## gas-phase dissociative ionization e⁻ + VCp → V⁺ + Cp + 2 e⁻
PBE0-D3(BJ)//ωB97X-D3(BJ) results
remark: not checked against measurements
thermochemical threshold energy at 0 K: 10.28 eV

## gas-phase ion-pair formation e⁻ + GeH3(tBu) → GeH2(tBu)⁺ + H⁻ + e⁻
CCSD(T)//ωB97X-D3(BJ) results
remark: not checked against measurements
thermochemical threshold energy at 0 K: 9.92 eV

## OH⁻ + Ge(OH)2 fragmentation channel in DEA to gaseous Ge(OH)3
B2GP-PLYP-D3(BJ)//ωB97X-D3(BJ) results
remark: not checked against measurements
thermochemical threshold energy at 0 K: 0.33 eV

## the gas-phase ion-pair formation e⁻ + Sn(SiMe3)Cl3 → Sn(SiMe3)Cl2⁺ + Cl⁻ + e⁻
ωB97M-V//ωB97X-D3(BJ) results
remark: not checked against measurements
thermochemical threshold energy at 0 K: 7.10 eV

## F⁺ + C2HF + 2e⁻ channel in electron ionization of gaseous CHF=CF, parent molecule: 1,2-difluorovinyl radical
B2GP-PLYP-D3(BJ)//ωB97X-D3(BJ) results
remark: not checked against measurements
thermochemical threshold energy at 0 K: 19.64 eV

## Cl⁺ fragment ion production via e⁻ + WCl(NH2) → W(NH2) + Cl⁺ + 2e⁻ in the gas phase
r2SCAN-D4//ωB97X-D3(BJ) results
remark: not checked against measurements; a ground state's spin is unsure
thermochemical threshold energy at 0 K: 18.04 eV

## dissociative electron attachment to gas-phase IrO4 yielding O⁻ and IrO3
r2SCAN-D4//ωB97X-D3(BJ) results
remark: not checked against measurements; the double hybrid and the other functionals disagree
thermochemical threshold energy at 0 K: 1.52 eV

## gas-phase dissociative electron attachment e⁻ + GeH(OMe)2 → Ge(OMe)2⁻ + H
B2GP-PLYP-D3(BJ)//ωB97X-D3(BJ) results
remark: not checked against measurements
thermochemical threshold energy at 0 K: 0.85 eV

## gas-phase dissociative ionization e⁻ + n-Si4H10 → SiH3SiH2SiH2⁺ + SiH3 + 2 e⁻, parent molecule: tetrasilane
PBE0-D3(BJ)//ωB97X-D3(BJ) results
remark: not checked against measurements
thermochemical threshold energy at 0 K: 9.97 eV

## dissociative electron attachment to gas-phase VOF3 yielding F⁻ and VOF2
r2SCAN-D4//ωB97X-D3(BJ) results
remark: not checked against measurements
thermochemical threshold energy at 0 K: 2.08 eV

## dissociative electron attachment to gas-phase MoH2F4 yielding H⁻ and MoHF4
PBE0-D3(BJ)//ωB97X-D3(BJ) results
remark: not checked against measurements
thermochemical threshold energy at 0 K: 0.90 eV

## gas-phase ion-pair formation e⁻ + AlMe2(hfac) → AlMe2⁺ + hfac⁻ + e⁻, hfac: hexafluoroacetylacetonato
ωB97M-V//ωB97X-D3(BJ) results
remark: not checked against measurements
thermochemical threshold energy at 0 K: 8.05 eV

## gas-phase dissociative electron attachment e⁻ + SiF3(Me-amd) → SiF3 + Me-amd⁻, Me-amd: N,N'-dimethylacetamidinato
ωB97M-V//ωB97X-D3(BJ) results
remark: not checked against measurements
thermochemical threshold energy at 0 K: 3.11 eV

## gas-phase electron-impact dissociative ionization Rh(NO) + e⁻ → NO⁺ + Rh + 2e⁻
B2GP-PLYP-D3(BJ)//ωB97X-D3(BJ) results
remark: not checked against measurements; a ground state's spin is unsure; an atom's spin-orbit lowering may be too small
thermochemical threshold energy at 0 K: 12.63 eV

## reaction SnF(NH2)2(g) + e⁻ → SnF(NH2)⁻(g) + NH2(g)
CCSD(T)//ωB97X-D3(BJ) results
remark: not checked against measurements
thermochemical threshold energy at 0 K: 0.55 eV

## gas-phase dissociative ionization e⁻ + GeMeCl3 → GeMeCl2⁺ + Cl + 2 e⁻
r2SCAN-D4//ωB97X-D3(BJ) results
remark: not checked against measurements
thermochemical threshold energy at 0 K: 11.69 eV